DFT results

1. amorphous InGaO_x (In/Ga = 1/5), H atom (neighbours Ga at 1.89 Å (which has 5 O), In at 1.94 Å (6 O); nearest O at 2.46 and 2.59 Å) at interstitial H (charge -1; as H on metal; nearest metals Ga at 1.9 Å, In at 1.9 Å, Ga at 3.0 Å, Ga at 3.2 Å and Ga at 3.5 Å): r2SCAN meta-GGA (remark: such values missed their lab check, which had only other elements; a learned potential made the glass; usually not the lowest form at this charge) ²H quadrupole coupling constant C_Q 0.037 MHz, electric-field-gradient (EFG) asymmetry η 0.42
2. HF attack in aqueous solution that breaks the Si–Si bond of the silicon model compound SiH₃-SiH₃, associative attack at 1 molar etchant, with 4 more water molecules included explicitly: ωB97M-V/SMD//B3LYP-D4 (remark: this method missed its lab check) free energy of the pre-reaction complex with respect to the isolated reactants at 25 °C 29.0 kJ mol⁻¹, relative Gibbs free energy of TS1 (Si-F bond forming and 2 H transfers, 25 °C, separated reactants set to zero) 84.6 kJ mol⁻¹, relative Gibbs energy of the intermediate adduct (25 °C, separated reactants taken as zero) 78.1 kJ mol⁻¹, free energy of the product complex with respect to the isolated reactants at 25 °C -61.7 kJ mol⁻¹
3. gas-phase abstraction Rh(MeCp)(chd) + O → Rh(cyclo[C(CH2)CHCHCHCH])(chd) + OH, chd: 1,3-cyclohexadiene: PBE0-D3(BJ)//ωB97X-D3(BJ) (remark: the same calculation in ωB97M-V missed its lab check on activation energies; the saddle lies below the separated products; a far lower saddle may exist) ΔH‡(298 K) relative to separated reactants on the triplet surface -98.3 kJ mol⁻¹
4. reaction Ti(CH3)2Cp2* + H* → Ti(CH3)Cp2* + CH4* on Si/Ti-terminated C54-TiSi2(131) (axes a < b < c): r2SCAN+rVV10//rev-vdW-DF2 (remark: this method puts whole depositions too far uphill; an adsorbate's ring lies on the surface, and has nearly left its metal) energy of reaction with all species adsorbed separately -1.52 eV